AlCuNiIr in F-43m by BEEF-vdW -> density of states N(E) averaged over approximately E_F ± 0.2 eV 0.456 states/eV per atom, average band velocity magnitude at E_F 4.445 10⁵ m/s
Sn4PbSe5S in C2/m by PBEsol -> formation energy from the elements -0.4 eV per atom
AlGa2YN4 in Pmm2 by HSE06+BSE -> optical reflectivity at a wavelength of 589 nm 18.96 %, index of refraction at 589 nm 2.543
Cu2PtRh(11-20) slab in R3m, film 8.0 angstroms in thickness by r2SCAN+SOC (remark: doubtful: it includes the strain energy of another functional's geometry) -> γ_surf 2.1 J/m²
Co3Ir in P-6m2 by HSE06 (remark: doubtful: it includes the strain energy of another functional's geometry) -> formation energy from the elements -0.1 eV per atom
Pd2Ba2SeS3 in Pm by PBEsol -> formation energy from the elements -1.3 eV per atom
ZrHfGe2O8 in Pm, point defect Sb_Ge (site 2 of 2), 1/8 substitution by PBEsol -> computed largest energy gap near the Fermi level 1.667 eV, computed gap between the highest occupied and lowest unoccupied levels 0.000 eV
ZrHfSi2Bi2 in P4mm by MS0 -> density of states N(E) averaged over approximately E_F ± 0.4 eV 0.381 states/eV per atom
Al2Cu2Ni(010) slab in Cm, film 7.1 angstroms in thickness by vdW-DF3-opt2 (remark: doubtful) -> density of states N(E) averaged over approximately E_F ± 0.2 eV 0.335 states/eV per atom
YTe2(100) slab in P4/nmm, film 19.7 angstroms in thickness by WC (remark: doubtful) -> density of states N(E) averaged over approximately E_F ± 0.2 eV 0.247 states/eV per atom
Nb3CN2 in R32, Sb substituting for Nb (site 1 of 2), 1 in 24 by PBEsol -> substitution energy 6.2 eV
Zn3Cd2S4Se(100) slab in I-4m2, film 5.9 angstroms in thickness by AM05 -> IP 5.5 eV
ordered MoSe1.5Te0.5 in Pm, point defect In_Mo (next to 2 Mo, 5 Se and 1 Te), 1/8 substitution by r2SCAN+D3(BJ) -> density of states N(E) averaged over approximately E_F ± 0.4 eV 0.297 states/eV per atom
InZn2La4 in R-3m by HSE03 -> computed electronic band gap 0.0 eV
Ag2Al in C2/c, (001) surface, 11.5 Å film by r2SCAN -> workfunction 4.7 eV
TaLi3SSe3 in R3m, neutral point defect F_i, relative to the pure elements, supercell of 32 atoms by r2SCAN -> defect formation energy -2.1 eV
CaSr3Ba3(0001) slab in P63/m, film 10.3 angstroms in thickness by HSE06 -> computed electronic band gap 0.0 eV
TaPd in P4/nmm by optB88-vdW -> density of states N(E) averaged over approximately E_F ± 0.4 eV 0.638 states/eV per atom
HfPd3 in Pm-3m, neutral Pd vacancy, 32-atom cell, Hf-rich by HSE06 (remark: doubtful: it includes the strain energy of another functional's geometry) -> defect formation energy 1.3 eV
In2AgSbTe2 in Cmc21 by PET-OMat-S (machine-learned potential) -> volume per atom 36 A^3/atom
ordered ZnS0.25Te0.75 in Amm2 by HSE06 -> computed largest energy gap near the Fermi level 1.406 eV, computed gap between the highest occupied and lowest unoccupied levels 1.406 eV
Cu2Ni3Ru in P3m1 by HISS -> magnetization M 0.7 μB/atom
Tl5Te3 in I4/mcm, point defect P_Te (10-fold site), 1/12 substitution by r2SCAN -> density of states N(E) averaged over approximately E_F ± 0.4 eV 0.399 states/eV per atom
Ni2PdCo(110) slab in P4/mmm, film 3.6 angstroms in thickness by r2SCAN (remark: doubtful) -> spin polarisation of the electronic states near the Fermi level -70.95 %